Calculated properties

low-density amorphous structure of InGaZnO$_4$ at 5.53 grams per cubic centimetre, Ga atom (neighbours O at 1.76, 1.77 and 1.80 Å; nearest metal Ga at 2.94 Å; 2.39 Å from the defect) at an O vacancy (charge +2; the missing O was bonded to 1 In, 1 Ga and 2 Zn; nearest metals Ga at 2.4 Å, In at 2.5 Å, Zn at 2.5 Å, Zn at 2.8 Å and Ga at 3.2 Å) by HSE06 on r2SCAN geometries (remark: such values missed their lab check; a learned potential made the glass) => quadrupole coupling C_Q of ⁷¹Ga 66.1 MHz, field-gradient asymmetry η 0.20